First-principles data

a-InGaZnO$_4$ at a low density of 4.75 g/cm³, H atom (of a hydroxyl; nearest O at 0.968 and 2.80 Å; its O has Zn at 2.00 Å (which has 3 O), Zn at 2.04 Å (5 O)) at interstitial H (charge -1; as a hydroxyl; nearest metals Zn at 2.5 Å, Zn at 2.5 Å, Zn at 3.2 Å, Ga at 3.6 Å and In at 3.6 Å) by HSE06 on r²SCAN geometries (remark: such values missed their lab check, which had only other elements; a learned potential made the glass; metals trap two of the electrons, and in HSE06 such forms are almost never as stable as charge +1) -> C_Q (e²qQ/h) of ²H 0.303 MHz, electric field gradient asymmetry parameter 0.03